Calculated properties

We ran PBE on Al replacing Cu in CuCr2Se4 (I41/amd) (1 in 4) and found that its substitution energy is -1.22 eV.

We ran rSCAN on P substituting for N in rock-salt TiN (Fm-3m) (1 in 16) (remark: doubtful: it includes the strain energy of another functional's geometry) and found that its substitution energy is 4.36 eV.

When Nb replacing W in WMoS2Se2 (P-6m2) (1 in 4) is calculated with PBE+D3(BJ), the substitution energy is -0.63 eV.

We ran MACE-MPA-0 (machine-learned potential) on Pb replacing In (site 1 of 2) in ordered In0.5Ga0.5P (P3m1) (1 in 8) and found that its substitution energy is 1.29 eV.